Relaxed structures from a DFT study of Si on Ga's site at the P core of the 90° Shockley partial in GaP (F-43m)

They can include metastable forms and reference structures, such as a clean host or a free molecule. Learned potentials proposed many of the starting structures, and made any amorphous part.

The defect in the dipole's cell (Ga287P288Si, charge -1), relaxed in r2SCAN:
576
Lattice="18.8726 -18.9398 0.0166 21.1277 18.9398 -0.0294 0 0 15.4207" pbc="T T T"
P 19.643 -16.179 0.028
Ga 21.846 -15.383 0.024
P 15.065 -13.03 0.027
P 21.746 -13.022 0.015
Ga 17.297 -12.233 0.024
P 10.561 -9.868 0.03
P 17.272 -9.863 0.015
Ga 12.802 -9.056 0.01
Ga 19.503 -9.075 0.009
P 19.541 -6.71 0.004
Ga 28.335 -6.01 0.003
Ga 8.266 -5.879 0.023
Ga 15.1 -5.902 0.003
P 8.177 -3.518 0.021
Ga 3.656 -2.755 0.025
P 17.834 -0.405 -0.005
P 36.689 -0.403 0.004
Ga 1.065 0.398 0.033
P 34.058 2.679 0.039
Ga 36.281 3.537 0.017
Ga 16.007 3.611 -0.006
P 22.686 5.921 -0.008
P 29.434 5.858 0.027
P 16.075 5.955 -0.001
Ga 18.279 6.729 -0.008
Ga 24.929 6.699 -0.004
Ga 31.684 6.671 0.017
P 18.294 9.084 -0.001
P 24.958 9.068 -0.001
Ga 13.873 9.82 0.015
Ga 20.506 9.871 -0.005
Ga 27.195 9.861 0.012
P 13.835 12.168 0.046
P 20.463 12.231 -0.003
P 27.166 12.231 0.001
Ga 16.014 12.985 0.027
Ga 22.679 13.021 -0.004
P 22.566 15.38 -0.008
Ga 18.093 16.189 0.027
P 34.756 -3.574 0.096
Ga 30.546 -2.86 0.104
P 3.31 -0.401 0.081
Ga 34.412 0.299 0.058
Ga 7.599 0.389 0.055
Ga 29.426 3.463 0.063
Ga 13.39 0.589 0.231
P 30.882 -0.64 0.386
Ga 11.167 0.585 1.295
P 11.772 -3.43 1.792
Ga 23.411 0.4 1.842
P 10.557 2.83 1.826
P 18.429 -13.016 1.948
P 25.047 -12.98 1.915
Ga 20.645 -12.228 1.941
P 13.909 -9.874 1.943
P 20.61 -9.867 1.934
P 27.227 -9.854 1.908
Ga 16.152 -9.073 1.944
Ga 22.823 -9.074 1.929
Ga 29.45 -9.123 1.92
P 29.446 -6.786 1.918
P 16.194 -6.699 1.943
P 22.849 -6.716 1.925
P 9.451 -6.635 1.946
Ga 18.441 -5.915 1.933
Ga 25.064 -5.943 1.916
Ga 11.71 -5.818 1.879
P 25.154 -3.584 1.91
P 18.57 -3.549 1.934
Ga 27.365 -2.824 1.901
Ga 14.124 -2.698 1.903
Ga 20.819 -2.748 1.916
P 27.637 -0.466 1.862
P 21.142 -0.394 1.898
Ga 16.833 0.398 1.945
Ga 37.777 0.407 1.924
P 4.077 2.763 1.933
P 17.044 2.763 1.921
P 23.701 2.755 1.899
Ga 25.987 3.511 1.901
Ga 6.247 3.611 1.895
Ga 19.258 3.561 1.919
Ga 12.719 3.671 1.895
P 32.797 5.813 1.94
P 19.361 5.924 1.92
P 26.058 5.89 1.916
P 12.766 5.999 1.919
Ga 8.375 6.746 1.872
Ga 14.98 6.722 1.926
Ga 21.582 6.717 1.92
P 14.982 9.067 1.938
P 21.614 9.081 1.924
P 28.336 9.061 1.94
Ga 17.185 9.851 1.927
Ga 23.841 9.873 1.925
P 17.147 12.208 1.931
P 23.811 12.239 1.926
Ga 19.347 13.008 1.926
Ga 26.041 13.045 1.93
P 19.234 15.364 1.922
Ga 21.429 16.173 1.918
P 21.13 18.532 1.921
P 16.326 -16.175 1.96
Ga 18.539 -15.375 1.957
Ga 13.911 -12.266 1.957
Ga 9.442 -9.033 1.959
Ga 31.639 -5.994 2.006
P 4.824 -3.53 1.96
Si 33.736 -2.759 1.986
Ga 7.059 -2.686 1.988
P 33.398 -0.551 2.012
P 14.638 -0.383 1.974
Ga 4.458 0.407 1.992
P 30.498 2.622 2.028
Ga 32.848 3.392 1.967
Ga 28.317 6.666 1.959
P 31.638 -3.63 2.075
P 6.743 -0.33 2.107
Ga 29.846 0.314 2.194
P 11.319 -0.35 3.522
Ga 26.574 0.376 3.738
Ga 26.121 -9.108 3.84
P 26.123 -6.768 3.841
P 12.813 -6.636 3.839
Ga 28.343 -6.076 3.842
P 28.366 -3.759 3.802
P 21.887 -3.557 3.844
P 34.811 -3.582 3.823
Ga 24.113 -2.77 3.834
Ga 10.757 -2.643 3.772
P 24.369 -0.412 3.819
Ga 34.573 0.333 3.797
P 13.746 2.765 3.811
P 20.348 2.764 3.842
P 7.286 2.887 3.844
Ga 15.953 3.547 3.843
Ga 22.592 3.557 3.83
Ga 9.483 3.656 3.771
P 22.696 5.925 3.841
P 9.471 5.996 3.793
Ga 11.675 6.747 3.844
Ga 18.257 6.701 3.848
Ga 24.94 6.712 3.84
P 11.667 9.083 3.847
P 24.977 9.088 3.848
Ga 16.037 12.978 3.849
P 22.551 15.371 3.85
Ga 18.143 16.191 3.84
P 19.653 -16.175 3.885
Ga 21.858 -15.379 3.88
P 15.079 -13.025 3.879
P 21.75 -13.021 3.868
Ga 17.308 -12.229 3.874
Ga 23.953 -12.228 3.857
P 10.559 -9.874 3.881
P 17.28 -9.864 3.867
P 23.913 -9.875 3.853
Ga 19.508 -9.076 3.862
Ga 12.792 -9.031 3.861
P 19.545 -6.713 3.857
Ga 15.079 -5.875 3.868
Ga 21.769 -5.917 3.85
Ga 8.338 -5.774 3.879
P 15.178 -3.504 3.873
P 8.358 -3.36 3.883
Ga 3.635 -2.764 3.878
Ga 17.469 -2.739 3.859
P 3.312 -0.404 3.877
P 17.824 -0.39 3.906
P 36.81 -0.398 3.896
Ga 1.086 0.404 3.865
Ga 13.53 0.386 3.884
Ga 20.076 0.406 3.853
P 27.074 2.706 3.856
P 34.094 2.689 3.868
Ga 29.416 3.436 3.949
Ga 36.307 3.548 3.856
P 29.431 5.838 3.908
P 16.046 5.91 3.851
Ga 31.683 6.665 3.863
P 18.283 9.062 3.852
Ga 13.882 9.82 3.869
Ga 20.495 9.858 3.852
Ga 27.219 9.899 3.858
P 13.859 12.161 3.897
P 20.456 12.219 3.854
P 27.219 12.289 3.853
Ga 22.671 13.013 3.852
Ga 30.483 -2.879 4.036
Ga 7.734 0.58 4.106
P 29.913 -0.588 4.547
Ga 9.953 0.576 5.167
P 27.838 -0.599 5.468
Ga 27.376 -2.904 5.717
P 33.507 -0.435 5.726
P 10.526 2.823 5.681
Ga 12.727 3.577 5.745
Ga 8.376 6.734 5.736
P 16.325 -16.172 5.823
Ga 18.542 -15.374 5.816
P 18.43 -13.013 5.805
P 25.044 -12.981 5.797
Ga 13.95 -12.219 5.802
Ga 20.648 -12.228 5.798
P 20.611 -9.866 5.791
P 27.224 -9.86 5.769
P 13.927 -9.844 5.787
Ga 16.167 -9.061 5.792
Ga 22.825 -9.074 5.779
Ga 29.438 -9.113 5.792
Ga 9.441 -9.035 5.805
P 29.434 -6.776 5.792
P 16.205 -6.696 5.783
P 22.851 -6.718 5.776
P 9.449 -6.638 5.805
Ga 25.069 -5.956 5.769
Ga 31.637 -6.025 5.844
Ga 18.448 -5.914 5.783
Ga 11.706 -5.82 5.785
P 4.8 -3.556 5.798
P 18.576 -3.553 5.776
P 25.157 -3.603 5.758
P 11.759 -3.428 5.782
Ga 20.82 -2.752 5.771
Ga 33.73 -2.789 5.792
Ga 7.02 -2.7 5.793
Ga 14.081 -2.677 5.823
P 21.134 -0.398 5.778
Ga 4.302 0.397 5.838
Ga 16.68 0.406 5.828
Ga 23.358 0.419 5.752
Ga 37.853 0.418 5.809
P 4.07 2.766 5.797
P 17.024 2.76 5.776
P 23.679 2.77 5.767
Ga 32.951 3.523 5.802
Ga 6.248 3.61 5.794
Ga 19.25 3.551 5.767
Ga 25.949 3.551 5.753
P 12.756 5.934 5.756
P 19.356 5.918 5.775
P 26.044 5.918 5.776
P 32.85 5.898 5.789
Ga 14.963 6.702 5.778
Ga 21.58 6.708 5.77
Ga 28.303 6.69 5.806
P 14.977 9.053 5.793
P 21.609 9.073 5.778
P 28.33 9.077 5.791
Ga 17.18 9.848 5.775
Ga 23.838 9.861 5.777
P 17.146 12.207 5.775
P 23.802 12.225 5.778
Ga 19.348 13.009 5.783
Ga 26.029 13.026 5.776
P 19.226 15.366 5.776
Ga 21.43 16.176 5.781
P 21.206 18.543 5.802
P 31.611 -3.686 5.901
P 6.488 -0.384 5.864
P 14.386 -0.325 5.94
P 30.704 2.694 5.896
Ga 31.332 0.396 6.148
P 9.799 -0.375 7.375
Ga 26.836 0.386 7.521
Ga 10.402 -2.668 7.622
P 24.528 -0.404 7.604
Ga 34.549 0.365 7.639
Ga 9.498 3.626 7.625
P 19.655 -16.175 7.748
Ga 21.856 -15.376 7.739
P 15.076 -13.012 7.737
P 21.756 -13.013 7.726
Ga 17.308 -12.221 7.733
Ga 23.951 -12.188 7.713
P 10.56 -9.863 7.736
P 17.278 -9.854 7.724
P 23.924 -9.838 7.708
Ga 12.802 -9.053 7.717
Ga 19.509 -9.069 7.718
Ga 26.14 -9.071 7.696
P 12.84 -6.674 7.693
P 19.545 -6.705 7.713
P 26.161 -6.717 7.699
Ga 28.379 -5.959 7.713
Ga 8.265 -5.878 7.734
Ga 15.099 -5.901 7.713
Ga 21.774 -5.913 7.704
P 28.445 -3.594 7.695
P 34.834 -3.633 7.704
P 8.175 -3.518 7.733
P 15.225 -3.54 7.706
P 21.9 -3.548 7.696
Ga 3.656 -2.758 7.742
Ga 17.493 -2.754 7.707
Ga 24.133 -2.753 7.676
P 17.828 -0.404 7.707
P 36.765 -0.415 7.712
Ga 20.055 0.409 7.689
P 27.114 2.733 7.65
P 34.091 2.712 7.737
P 7.337 2.774 7.7
P 20.334 2.766 7.7
P 13.817 2.887 7.699
Ga 16.007 3.612 7.703
Ga 22.577 3.565 7.693
Ga 36.315 3.564 7.725
P 22.682 5.926 7.703
P 29.434 5.862 7.73
P 9.465 5.968 7.657
P 16.074 5.956 7.707
Ga 11.676 6.712 7.682
Ga 18.277 6.734 7.703
Ga 24.925 6.703 7.706
Ga 31.683 6.68 7.714
P 11.67 9.05 7.689
P 18.29 9.09 7.709
P 24.955 9.071 7.71
Ga 13.876 9.818 7.723
Ga 20.504 9.871 7.707
Ga 27.193 9.864 7.719
P 20.461 12.23 7.713
P 27.163 12.234 7.711
Ga 16.044 12.961 7.707
Ga 22.679 13.019 7.71
P 22.564 15.377 7.711
Ga 18.127 16.159 7.713
P 3.337 -0.401 7.811
Ga 1.106 0.404 7.782
Ga 7.598 0.389 7.768
Ga 29.428 3.469 7.764
P 13.85 12.164 7.756
Ga 30.666 -2.883 7.891
Ga 13.39 0.588 7.941
P 31.274 -0.595 8.4
Ga 11.167 0.583 9.005
P 33.305 -0.587 9.401
P 11.772 -3.429 9.503
P 27.67 -0.459 9.51
Ga 23.407 0.405 9.549
P 10.557 2.829 9.536
P 25.044 -12.983 9.627
P 20.613 -9.864 9.644
P 27.218 -9.864 9.619
Ga 22.827 -9.07 9.638
Ga 29.438 -9.143 9.627
P 29.428 -6.811 9.628
P 22.855 -6.712 9.631
Ga 18.442 -5.913 9.642
Ga 25.072 -5.937 9.623
Ga 11.71 -5.816 9.59
P 25.162 -3.576 9.609
P 18.571 -3.548 9.642
Ga 27.376 -2.82 9.61
Ga 14.124 -2.697 9.615
Ga 20.82 -2.747 9.622
P 21.141 -0.393 9.606
P 4.079 2.761 9.649
P 17.043 2.765 9.632
P 23.698 2.759 9.607
Ga 25.983 3.515 9.61
Ga 6.247 3.609 9.608
Ga 19.256 3.566 9.632
Ga 12.72 3.67 9.605
P 32.794 5.833 9.639
P 19.357 5.93 9.634
P 26.057 5.894 9.625
P 12.766 5.997 9.628
Ga 8.371 6.738 9.582
Ga 14.98 6.72 9.635
Ga 21.58 6.72 9.633
P 14.984 9.063 9.647
P 21.61 9.084 9.639
P 28.335 9.067 9.645
Ga 17.182 9.86 9.643
Ga 23.839 9.873 9.639
P 23.808 12.239 9.642
Ga 19.34 13.009 9.642
Ga 26.04 13.043 9.644
P 19.225 15.365 9.645
Ga 21.421 16.17 9.638
P 21.119 18.531 9.648
P 16.33 -16.17 9.675
Ga 18.546 -15.371 9.672
P 18.431 -13.012 9.659
Ga 13.913 -12.256 9.663
Ga 20.648 -12.225 9.652
P 13.909 -9.867 9.652
Ga 16.154 -9.07 9.653
Ga 9.442 -9.032 9.668
P 16.195 -6.696 9.653
P 9.451 -6.634 9.656
Ga 31.624 -6.06 9.726
P 4.821 -3.532 9.677
Ga 33.745 -2.904 9.655
Ga 7.057 -2.688 9.702
P 14.637 -0.382 9.686
Ga 4.47 0.406 9.719
Ga 16.832 0.4 9.658
Ga 37.765 0.411 9.654
P 30.483 2.653 9.742
Ga 32.837 3.425 9.652
Ga 28.313 6.676 9.662
P 17.139 12.215 9.651
P 31.587 -3.728 9.834
P 6.751 -0.331 9.825
Ga 29.83 0.356 9.98
P 11.319 -0.35 11.234
Ga 26.603 0.367 11.427
P 12.814 -6.634 11.55
P 28.32 -3.776 11.524
P 21.888 -3.556 11.548
Ga 24.114 -2.768 11.536
Ga 10.757 -2.643 11.484
P 24.387 -0.41 11.511
P 36.6 -0.411 11.515
Ga 34.302 0.377 11.518
P 13.746 2.766 11.522
Ga 22.594 3.556 11.542
Ga 9.484 3.653 11.482
P 9.47 5.992 11.502
P 19.651 -16.178 11.599
Ga 21.856 -15.381 11.593
P 15.067 -13.027 11.588
P 21.745 -13.024 11.58
Ga 17.301 -12.232 11.584
Ga 23.949 -12.233 11.568
P 10.56 -9.871 11.591
P 17.276 -9.866 11.577
P 23.906 -9.88 11.564
Ga 19.506 -9.078 11.571
Ga 26.114 -9.116 11.551
Ga 12.793 -9.029 11.573
P 26.11 -6.777 11.551
P 19.544 -6.715 11.565
Ga 28.33 -6.093 11.552
Ga 15.08 -5.874 11.579
Ga 21.769 -5.918 11.557
Ga 8.339 -5.776 11.591
P 34.812 -3.596 11.632
P 15.18 -3.503 11.584
P 8.36 -3.363 11.594
Ga 3.626 -2.765 11.594
Ga 17.472 -2.738 11.569
P 3.302 -0.406 11.593
P 17.828 -0.389 11.618
Ga 1.071 0.4 11.586
Ga 13.53 0.387 11.596
Ga 20.082 0.405 11.565
P 27.074 2.706 11.559
P 34.049 2.732 11.566
P 20.35 2.765 11.552
P 7.288 2.884 11.555
Ga 15.953 3.549 11.554
Ga 36.295 3.547 11.56
P 16.046 5.912 11.563
P 22.698 5.924 11.552
P 29.423 5.865 11.612
Ga 11.674 6.741 11.553
Ga 18.254 6.709 11.563
Ga 24.942 6.709 11.553
Ga 31.681 6.669 11.576
P 11.664 9.074 11.555
P 18.276 9.072 11.572
P 24.978 9.086 11.559
Ga 13.883 9.803 11.582
Ga 20.49 9.862 11.567
Ga 27.22 9.898 11.57
P 13.861 12.136 11.616
P 20.447 12.224 11.573
P 27.22 12.287 11.564
Ga 16.031 12.986 11.585
Ga 22.664 13.013 11.567
P 22.539 15.372 11.571
Ga 18.105 16.175 11.565
Ga 30.439 -2.922 11.743
Ga 29.397 3.477 11.659
Ga 7.74 0.579 11.821
P 29.856 -0.615 12.184
Ga 9.956 0.577 12.881
P 27.817 -0.623 13.177
Ga 27.342 -2.928 13.444
P 10.528 2.824 13.393
Ga 8.372 6.727 13.445
P 16.295 -16.18 13.524
Ga 18.521 -15.386 13.522
P 18.417 -13.024 13.515
P 25.04 -12.986 13.508
Ga 13.944 -12.223 13.517
Ga 20.637 -12.236 13.508
P 20.602 -9.874 13.501
P 27.216 -9.871 13.479
P 13.925 -9.847 13.498
Ga 16.165 -9.064 13.503
Ga 22.815 -9.082 13.49
Ga 29.43 -9.127 13.498
Ga 9.443 -9.038 13.519
P 29.415 -6.796 13.502
P 16.206 -6.698 13.493
P 22.838 -6.726 13.486
P 9.451 -6.64 13.516
Ga 25.055 -5.966 13.48
Ga 31.617 -6.045 13.544
Ga 18.449 -5.915 13.492
Ga 11.707 -5.82 13.497
P 4.802 -3.558 13.508
P 18.58 -3.554 13.485
P 25.127 -3.612 13.47
P 11.761 -3.428 13.493
Ga 20.826 -2.753 13.48
Ga 33.66 -2.771 13.536
Ga 7.021 -2.701 13.502
Ga 14.083 -2.677 13.534
P 21.151 -0.4 13.485
P 33.36 -0.425 13.478
Ga 4.302 0.395 13.545
Ga 16.682 0.405 13.539
Ga 23.383 0.411 13.462
Ga 37.706 0.397 13.471
P 4.07 2.763 13.506
P 17.025 2.76 13.487
P 23.684 2.764 13.477
Ga 19.252 3.55 13.478
Ga 25.954 3.54 13.47
Ga 32.915 3.519 13.534
Ga 6.248 3.607 13.504
Ga 12.728 3.578 13.457
P 12.755 5.934 13.469
P 19.357 5.916 13.484
P 26.048 5.91 13.487
P 32.844 5.896 13.505
Ga 14.964 6.7 13.493
Ga 21.582 6.707 13.481
Ga 28.302 6.694 13.525
P 14.976 9.05 13.51
P 21.611 9.072 13.488
P 28.331 9.078 13.504
Ga 17.173 9.859 13.502
Ga 23.839 9.859 13.488
P 17.131 12.222 13.516
P 23.803 12.223 13.488
Ga 19.333 13.019 13.499
Ga 26.03 13.024 13.486
P 19.198 15.38 13.509
Ga 21.405 16.18 13.499
P 21.107 18.542 13.478
P 31.564 -3.718 13.606
P 6.489 -0.386 13.574
P 30.664 2.727 13.583
P 14.388 -0.324 13.651
Ga 31.134 0.415 13.82
P 9.8 -0.375 15.086
Ga 10.403 -2.669 15.332
P 24.543 -0.411 15.323
Ga 26.868 0.368 15.256
Ga 9.498 3.627 15.336
Ga 23.941 -12.201 15.423
P 23.909 -9.855 15.419
Ga 26.122 -9.095 15.406
P 26.127 -6.753 15.411
P 12.841 -6.676 15.405
Ga 21.769 -5.917 15.417
P 28.374 -3.68 15.41
P 21.894 -3.551 15.411
P 15.227 -3.541 15.416
Ga 17.497 -2.755 15.417
Ga 24.127 -2.756 15.397
Ga 20.065 0.405 15.396
P 27.117 2.722 15.367
P 7.338 2.774 15.41
P 20.338 2.762 15.408
P 13.817 2.888 15.41
Ga 22.581 3.559 15.404
P 9.465 5.968 15.368
Ga 11.675 6.714 15.394
P 11.667 9.052 15.4
